Simulation summary

compound & space group & system & theory & remark & result \\
\hline
AlS$_4$W & Cmmm & shear strain of +1.8% between the [100] and [001] directions & hybrid DFT (HSE06) & - & electronic density of states near the Fermi level (within about 0.2 eV) 0.439 states/eV per atom; total energy per atom referenced to zero strain 1.346 meV atom⁻¹; τ 1.260 GPa \\
rock-salt HfN & Fm-3m & - & vdW-DF3-opt2 & - & electronic density of states near the Fermi level (within about 0.2 eV) 0.306 states/eV per atom; average electron speed at the Fermi level 10.86 10⁵ m/s \\
MgZn2Te3 & P3m1 & - & DFT (r2SCAN) & without LO-TO splitting & highest optical phonon frequency at Γ 277 cm^-1 \\
MoWO6 & P4/n & - & hybrid DFT (HSE06) & - & calculated min. direct gap 1.667 eV \\
EuIO$_4$P$_2$ & P4/mmm & - & DFT (PBEsol) & without LO-TO splitting & highest optical phonon frequency at Γ 497 cm^-1 \\
CrN$_4$Ru$_3$Ta$_4$ & I4mm & - & mBEEF & - & electronic density of states near the Fermi level (within about 0.4 eV) 0.573 states/eV per atom; ΔH$_{mix}$ relative to TaCrN (P4/nmm) and TaRuN (P4/nmm) 18.11 meV atom⁻¹ \\
AlBNP & Pmm2 & biaxially strained by -2% in the (010) plane & hybrid DFT (HSE06) & - & wavenumber of the lowest-lying optical phonon at the Brillouin zone centre (negative if imaginary) 286.8 cm^-1 \\
AlMoSi & Fdd2 & - & hybrid DFT (HSE06) & - & atomic volume 14.1 Å³/atom \\